harmonic transition-state theory on RPBE//rev-vdW-DF2 predicts that the cleavage of adsorbed CH<sub>3</sub>CH(CH<sub>3</sub>)OH to adsorbed CH<sub>3</sub>CH(CH<sub>3</sub>)O plus adsorbed H on Mo(110) precovered to 1.1 PhMe per nm² (lateral cell area: 1.75 nm²) (remark: may be too fast, as any rise to the separated fragments isn't counted) has a lg(k<sub>fwd</sub>/s⁻¹) at 200 °C of 10.0, a lg(k<sub>fwd</sub>/s⁻¹) at 300 °C of 10.5 and a lg(k<sub>fwd</sub>/s⁻¹) at 400 °C of 10.9.
harmonic transition-state theory on RPBE//rev-vdW-DF2 gives the reaction Ir(CH2CHCHCH2)(Cp)* → Ir(cyclo[CCHCHCHCH])(CH2CHCHCH2)* + H* on Ir(111) precovered with 7.4 O per nm² (lateral cell area: 1.61 nm²) (remark: may be too fast, as any rise to the separated fragments isn't counted; the reactant is unbound in this method, so this means little) a lg(k<sub>fwd</sub>/s⁻¹) at 200 °C of 8.4, a lg(k<sub>fwd</sub>/s⁻¹) at 300 °C of 9.3 and a lg(k<sub>fwd</sub>/s⁻¹) at 400 °C of 10.0.
harmonic transition-state theory on optB88-vdW//rev-vdW-DF2 predicts that CH<sub>3</sub>CH(CH<sub>3</sub>)OH* → CH<sub>3</sub>CH(CH<sub>2</sub>)OH* + H* on Cp-precovered Rh(111) (1.9 Cp/nm²) (lateral cell area: 1.57 nm²) (remark: the same calculation in rev-vdW-DF2 missed its lab check on clean surfaces' barriers; may be too fast, as any rise to the separated fragments isn't counted) has a lg(k<sub>fwd</sub>/s⁻¹) at 200 °C of 5.2, a lg(k<sub>fwd</sub>/s⁻¹) at 300 °C of 6.4 and a lg(k<sub>fwd</sub>/s⁻¹) at 400 °C of 7.3.
harmonic transition-state theory on r2SCAN+rVV10//rev-vdW-DF2 predicts that SiHCl<sub>3</sub>(ads) → SiCl<sub>3</sub>(ads) + H(ads) on TaSi<sub>2</sub>(10-12) (Si termination, Si precoverage 7.9 nm⁻²) (lateral cell area: 1.53 nm²) (remark: the same calculation in rev-vdW-DF2 missed its lab check on clean surfaces' barriers) has a lg(k<sub>fwd</sub>/s⁻¹) at 200 °C of 5.6, a lg(k<sub>fwd</sub>/s⁻¹) at 300 °C of 6.7, a lg(k<sub>fwd</sub>/s⁻¹) at 400 °C of 7.4, a lg(k<sub>rev</sub>/s⁻¹) at 300 °C, site-normalised, unit coverages of 4.9 and a log₁₀ of the surface reaction probability per collision from the gas phase at 300 °C of -5.4.